## AuAg (No. 221)
MS2 results
formation energy per atom: -0.01 eV/atom
expt.: Ag0.5Au0.5 (alloy, Fm-3m): formation enthalpy = -0.95 kcal/mol (solid solution)

## Pb3S2Se (No. 139)
SevenNet-0 (machine-learned potential) results
formation energy per atom: -0.55 eV/atom

## HfMo2N3 (Cm)
PET-MAD-S 1.6 (machine-learned potential) results
formation energy per atom: -0.90 eV/atom

## Zr2CSi (No. 59)
vdW-DF-cx results
remark: doubtful: it includes the strain energy of another functional's geometry
formation energy per atom: -0.73 eV/atom

## Zn3WN4 (No. 4)
MACE-MPA-0 (machine-learned potential) results
formation energy per atom: -0.16 eV/atom

## Ba2TiNbTe6 (No. 164)
PBEsol results
formation energy per atom: -0.97 eV/atom

## ordered Mg0.5Zn0.5O (No. 31)
r²SCAN results
formation energy per atom: -2.25 eV/atom

## AgIn4 (No. 139)
r²SCAN results
formation energy per atom: 0.01 eV/atom